Q: What does LDA+U give for Cu₂O (Pn-3m)?
A: The calculated widest gap near the Fermi level is 0.816 eV and the calculated gap between filled and empty levels is 0.816 eV.
Experimentally, Cu2O (Pn-3m) has a band gap of 2.17 eV (yellow series).

Task: estimate the r²SCAN+D3(BJ) result for the point defect As(Te) (site 4 of 4) in BiSbSeTe₂ (Pm) (x_As = 25%).
Answer: lattice constant a 7.302 Å, lattice constant b 4.171 Å, lattice constant c 10.10 Å, mean distance from the doped site to its 6 nearest neighbours 2.967 Å and change in volume per atom -7.693 %